DFT results

Crystal  Space group  System  Method  Remark  Result
zinc-blende GaP  F-43m  Tc dopant on a Ga site, global-minimum configuration found for each charge state  HSE06  not checked against measurements  relaxation volume in charge state 0 -2.7 Å^3; formation energy sensitivity to equibiaxial tensile strain in the (001) plane for the defect with charge 0, ∂E_form/∂ε 17 meV/%; ∂E_form/∂ε for [110] uniaxial loading with free lateral relaxation, tensile strain positive, charge 0 8 meV/%
3C-SiC  F-43m  complex formed by C on the Si site and an Al dopant on a Si site, global-minimum configuration found for each charge state  r2SCAN  not checked against measurements  relaxation volume in charge state -1 with the Fermi level at the valence band maximum -6.0 Å^3; defect relaxation volume in charge state -1 at EF = E_CBM -5.6 Å^3; lower bound over defect orientations of the formation energy change per unit tensile biaxial strain in the (001) plane, charge -1, Fermi level at VBM 100 meV/%; maximum dE_f/dε over defect orientations for biaxial tensile strain in the (001) plane, q = -1, EF at the VBM 122 meV/%; dE_f/dε for uniaxial stress ∥ [110] (ε > 0 in tension, q = -1, EF = E_VBM, min. over orientations) 47 meV/%; formation energy change per unit tensile strain under [110] uniaxial stress, highest value over orientations, q = -1, EF at the valence band maximum 67 meV/%
zircon-type HfSiO4  -  complex formed by Si on the Hf site and a P dopant on a Si site, global-minimum configuration found for each charge state  r2SCAN  not checked against measurements  relaxation volume in charge state +1 with the Fermi level at the valence band maximum -12.3 Å^3; defect relaxation volume in charge state +1 at EF = E_CBM -8.4 Å^3; linear strain dependence of the formation energy under in-plane biaxial tension on (001), defect charge +1, Fermi level pinned at the valence band edge 392 meV/%; dE_f/dε for uniaxial stress ∥ [100] (ε > 0 in tension, q = +1, EF = E_VBM, min. over orientations) 158 meV/%; formation energy change per unit tensile strain under [100] uniaxial stress, highest value over orientations, q = +1, EF at the valence band maximum 214 meV/%
beta-Ga2O3  -  complex formed by a Zn dopant on a Ga site and a Zn dopant on a Ga site, global-minimum configuration found for each charge state  HSE06  not checked against measurements  relaxation volume in charge state 0 9.0 Å^3; formation energy sensitivity to equibiaxial tensile strain in the (001) plane for the defect with charge 0, ∂E_form/∂ε -222 meV/%; ∂E_form/∂ε for [100] uniaxial loading with free lateral relaxation, tensile strain positive, charge 0 -123 meV/%
fluorite CaF2  -  complex formed by a Na dopant on a Ca site and a La dopant on a Ca site, global-minimum configuration found for each charge state  DD-r2SCAN  not checked against measurements  relaxation volume in charge state 0 10.8 Å^3; (dE_f/dε_∥)_min over orientations, (001) biaxial strain, tension positive, q = 0 -95 meV/%; (dE_f/dε_∥)_max over orientations, (001) biaxial strain, tension positive, q = 0 -84 meV/%; strain derivative of the defect formation energy for uniaxial stress along [110] (tensile strain positive), charge state 0, minimum over defect orientations -26 meV/%; dE_f/dε for uniaxial stress ∥ [110] (ε > 0 in tension, q = 0, max. over orientations) -20 meV/%
MgO  Fm-3m  complex formed by a Sc dopant on a Mg site and a Ga dopant on a Mg site, global-minimum configuration found for each charge state  r2SCAN  not checked against measurements  relaxation volume in charge state 0 14.7 Å^3; (dE_f/dε_∥)_min over orientations, (001) biaxial strain, tension positive, q = 0 -213 meV/%; (dE_f/dε_∥)_max over orientations, (001) biaxial strain, tension positive, q = 0 -212 meV/%; strain derivative of the defect formation energy for uniaxial stress along [110] (tensile strain positive), charge state 0, minimum over defect orientations -151 meV/%; dE_f/dε for uniaxial stress ∥ [110] (ε > 0 in tension, q = 0, max. over orientations) -50 meV/%
monoclinic HfO2  -  complex formed by Cu in an interstitial position and an Y dopant on a Hf site, global-minimum configuration found for each charge state  DD-r2SCAN  not checked against measurements  relaxation volume in charge state 0 10.8 Å^3; formation energy sensitivity to equibiaxial tensile strain in the (001) plane for the defect with charge 0, ∂E_form/∂ε -264 meV/%; ∂E_form/∂ε for [100] uniaxial loading with free lateral relaxation, tensile strain positive, charge 0 -77 meV/%
rutile SnO2  P42/mnm  Al on Sn's site next to Al on Sn's site, in its lowest form at each charge  HSE06  not checked against measurements  relaxation volume in charge state -1 with the Fermi level at the valence band maximum -14.1 Å^3; defect relaxation volume in charge state -1 at EF = E_CBM -22.9 Å^3
wurtzite GaN  P63mc  Li on Ga's site next to interstitial H, in its lowest form at each charge  DD-r2SCAN  not checked against measurements  relaxation volume in charge state +1 with the Fermi level at the valence band maximum 6.3 Å^3; defect relaxation volume in charge state +1 at EF = E_CBM 12.3 Å^3; linear strain dependence of the formation energy under in-plane biaxial tension on (001), defect charge +1, Fermi level pinned at the valence band edge -142 meV/%; dE_f/dε for uniaxial stress ∥ [100] (ε > 0 in tension, q = +1, EF = E_VBM, min. over orientations) -52 meV/%; formation energy change per unit tensile strain under [100] uniaxial stress, highest value over orientations, q = +1, EF at the valence band maximum -46 meV/%
monoclinic ZrO2  -  complex formed by an Y dopant on a Zr site and a N dopant on an O site, global-minimum configuration found for each charge state  r2SCAN  not checked against measurements  relaxation volume in charge state +4 with the Fermi level at the valence band maximum 17.6 Å^3; defect relaxation volume in charge state +4 at EF = E_CBM 18.0 Å^3; linear strain dependence of the formation energy under in-plane biaxial tension on (001), defect charge +4, Fermi level pinned at the valence band edge -135 meV/%; rate of change of formation energy with axial tensile strain, stress applied along [100] only, charge +4, electron chemical potential at the valence band maximum -36 meV/%
ordered Hf0.5Zr0.5O2  Pc  complex formed by the O vacancy and a La dopant on a Zr site, ordered phase of the alloy, minimum-energy defect configuration at each q  DD-r2SCAN  not checked against measurements  relaxation volume in charge state +1 with the Fermi level at the valence band maximum 7.8 Å^3; defect relaxation volume in charge state +1 at EF = E_CBM 9.9 Å^3; linear strain dependence of the formation energy under in-plane biaxial tension on (001), defect charge +1, Fermi level pinned at the valence band edge -116 meV/%; rate of change of formation energy with axial tensile strain, stress applied along [100] only, charge +1, electron chemical potential at the valence band maximum -76 meV/%
wurtzite AlN  -  complex formed by a Sc dopant on an Al site and an O dopant on a N site, global-minimum configuration found for each charge state  HSE06  not checked against measurements  relaxation volume in charge state -1 with the Fermi level at the valence band maximum 12.4 Å^3; defect relaxation volume in charge state -1 at EF = E_CBM 5.4 Å^3; linear strain dependence of the formation energy under in-plane biaxial tension on (001), defect charge -1, Fermi level pinned at the valence band edge -297 meV/%; dE_f/dε for uniaxial stress ∥ [100] (ε > 0 in tension, q = -1, EF = E_VBM, min. over orientations) -113 meV/%; formation energy change per unit tensile strain under [100] uniaxial stress, highest value over orientations, q = -1, EF at the valence band maximum -101 meV/%
cubic Y2O3  Ia-3  Mn in an interstitial position, in the energetically most favorable arrangement on its migration route  HSE06  depends on the cell's size; a rival form or path lies close; not checked against measurements  relaxation volume in charge state +3 with the Fermi level at the valence band maximum 13.9 Å^3; defect relaxation volume in charge state +3 at EF = E_CBM 27.8 Å^3
alpha-Al2O3  R-3c  complex formed by a Cl dopant on an O site and a C dopant on an Al site, global-minimum configuration found for each charge state  DD-r2SCAN  not checked against measurements  relaxation volume in charge state +2 with the Fermi level at the valence band maximum 14.2 Å^3; defect relaxation volume in charge state +2 at EF = E_CBM 30.3 Å^3; linear strain dependence of the formation energy under in-plane biaxial tension on (001), defect charge +2, Fermi level pinned at the valence band edge 9 meV/%; dE_f/dε for uniaxial stress ∥ [100] (ε > 0 in tension, q = +2, EF = E_VBM, min. over orientations) -36 meV/%; formation energy change per unit tensile strain under [100] uniaxial stress, highest value over orientations, q = +2, EF at the valence band maximum 73 meV/%
cubic GaAs  -  complex formed by a Sn dopant on a Ga site and a S dopant on an As site, global-minimum configuration found for each charge state  r2SCAN  -  relaxation volume in charge state 0 12.0 Å^3; formation energy sensitivity to equibiaxial tensile strain in the (001) plane for the defect with charge 0, ∂E_form/∂ε -62 meV/%; strain derivative of the defect formation energy for uniaxial stress along [110] (tensile strain positive), charge state 0, minimum over defect orientations -71 meV/%; dE_f/dε for uniaxial stress ∥ [110] (ε > 0 in tension, q = 0, max. over orientations) 10 meV/%
c-Si  -  complex formed by a substitutional Se atom and a substitutional Pt atom, global-minimum configuration found for each charge state  DD-r2SCAN  the spin is unsure  relaxation volume in charge state 0 2.1 Å^3; (dE_f/dε_∥)_min over orientations, (001) biaxial strain, tension positive, q = 0 -57 meV/%; (dE_f/dε_∥)_max over orientations, (001) biaxial strain, tension positive, q = 0 65 meV/%; strain derivative of the defect formation energy for uniaxial stress along [110] (tensile strain positive), charge state 0, minimum over defect orientations -58 meV/%; dE_f/dε for uniaxial stress ∥ [110] (ε > 0 in tension, q = 0, max. over orientations) 119 meV/%
wurtzite BeO  -  Au in an interstitial position, in the energetically most favorable arrangement on its migration route  r2SCAN  a rival form or path lies close; not checked against measurements  relaxation volume in charge state +1 with the Fermi level at the valence band maximum 25.6 Å^3; defect relaxation volume in charge state +1 at EF = E_CBM 33.5 Å^3
alpha-quartz GeO2  P3_121  Pt in an interstitial position, in the energetically most favorable arrangement on its migration route  PBEsol  a rival form or path lies close; not checked against measurements  relaxation volume in charge state +2 with the Fermi level at the valence band maximum 7.5 Å^3; defect relaxation volume in charge state +2 at EF = E_CBM 17.4 Å^3
BN  F-43m  complex formed by an O dopant on a N site and a Mg dopant on a B site, global-minimum configuration found for each charge state  HSE06  not checked against measurements  relaxation volume in charge state 0 9.4 Å^3; formation energy sensitivity to equibiaxial tensile strain in the (001) plane for the defect with charge 0, ∂E_form/∂ε -370 meV/%; strain derivative of the defect formation energy for uniaxial stress along [110] (tensile strain positive), charge state 0, minimum over defect orientations -191 meV/%; dE_f/dε for uniaxial stress ∥ [110] (ε > 0 in tension, q = 0, max. over orientations) -183 meV/%
diamond-cubic Ge  Fd-3m  Nb on Ge's site, in its lowest form at each charge  r2SCAN  -  relaxation volume in charge state -1 with the Fermi level at the valence band maximum 10.4 Å^3; defect relaxation volume in charge state -1 at EF = E_CBM 3.0 Å^3; linear strain dependence of the formation energy under in-plane biaxial tension on (001), defect charge -1, Fermi level pinned at the valence band edge -61 meV/%; rate of change of formation energy with axial tensile strain, stress applied along [110] only, charge -1, electron chemical potential at the valence band maximum -30 meV/%
zincite (ZnO)  -  complex formed by a Si dopant on a Zn site and a N dopant on an O site, global-minimum configuration found for each charge state  HSE06  not checked against measurements  relaxation volume in charge state +1 with the Fermi level at the valence band maximum -3.4 Å^3; defect relaxation volume in charge state +1 at EF = E_CBM -0.8 Å^3; linear strain dependence of the formation energy under in-plane biaxial tension on (001), defect charge +1, Fermi level pinned at the valence band edge 26 meV/%; dE_f/dε for uniaxial stress ∥ [100] (ε > 0 in tension, q = +1, EF = E_VBM, min. over orientations) 7 meV/%; formation energy change per unit tensile strain under [100] uniaxial stress, highest value over orientations, q = +1, EF at the valence band maximum 8 meV/%